| compound | symmetry | functional | incompressibility [GPa] |
|---|---|---|---|
| In7P2As2Sb3 | R3m | PBEsol | 51 |
| Sr2Rh | Fm-3m | r2SCAN | 34 |
| PdTeO<sub>4</sub> | C2/c, monoclinic | PBEsol | 33 |
| ZnIn<sub>2</sub>Te<sub>2</sub>Se<sub>2</sub> | C2, monoclinic | SevenNet-0 (machine-learned potential) | 25 |
| Hg7S5Te2 | R3m | PBEsol | 52 |
| GaAsTe2 | R-3m | PBEsol | 49 |
| RbK2Ag3Sb2 | R-3m | PET-MAD-S 1.6 (machine-learned potential) | 20 |
| Zn2Sc2Zr | I4/mmm | SevenNet-l3i5 (machine-learned potential) | 68 |